{"compound": "(2×1)-reconstructed Si(100) surface with each dimer atom capped by one F", "system": "surface Si atom (bonded to F and 2 Si, and to F of the adsorbate; 1.4 Å below the adsorbate-free surface's top heavy atom; one of 2 alike) beside reacted XeF2 (split into Xe (with no bond to the surface) and 2 × F (on Si)), adsorbed at a surface density of 0.85 × 10¹⁴ per cm²", "method": "r2SCAN+rVV10", "remark": "other products may be lower", "bond length d(Si-F) [Å]": 1.60, "r(Si-Si) [Å]": 2.35, "substrate–adsorbate bond distance d(Si–F) [Å]": 1.58}
{"compound": "bare α-Al2O3 (0001) substrate", "system": "Si atom (in C2H6FSi; bonded to F and 2 C, and to O of the surface) of reacted SiMe3F (split into C2H6FSi (on Al and O) and CH3 (on Al)), adsorbed at a surface density of 0.73 × 10¹⁴ per cm²", "method": "r2SCAN+rVV10", "remark": "other products may be lower", "bond length d(Si-F) [Å]": 1.74, "bond length d(Si-C) [Å]": 1.85, "adsorbate–substrate bond distance d(Si–O) [Å]": 1.66, "vertical position with respect to the top non-H surface atom prior to adsorption [Å]": 1.9}
{"compound": "clean NiSi(010) surface (indexed in Pnma with b as the shortest axis)", "system": "Si atom (in FSi; bonded to F, and to Ni and 2 Si of the surface) of reacted SiF2 (split into FSi (on Ni and Si) and F (on Si)), adsorbed at a surface density of 0.89 × 10¹⁴ per cm²", "method": "r2SCAN+rVV10", "remark": "the thin slab distorts; the surface is metastable, as it has a lower form; other products may be lower", "bond length d(Si-F) [Å]": 1.60, "adsorbate–substrate bond distance d(Si–Ni) [Å]": 2.34, "shortest bond length Si-Si (to the surface) [Å]": 2.38, "longest bond length Si-Si (to the surface) [Å]": 2.41, "vertical position with respect to the top non-H surface atom prior to adsorption [Å]": 1.2}
{"compound": "non-crystalline SiO2 carrying 4.1 OH per nm² of surface", "system": "Si atom (in F2Si; bonded to 2 F, and to O and Si of the surface) of reacted SiF2 (inserted into a surface Si-O bond), adsorbed at a surface density of 0.69 × 10¹⁴ per cm²", "method": "r2SCAN+rVV10", "remark": "one small patch, and a learned potential made the glass; the surface is metastable, as it has a lower form; other products may be lower", "bond length d(Si-F) [Å]": 1.58, "adsorbate–substrate bond distance d(Si–O) [Å]": 1.63, "d(Si–Si) to the surface [Å]": 2.32, "vertical position with respect to the top non-H surface atom prior to adsorption [Å]": 0.2}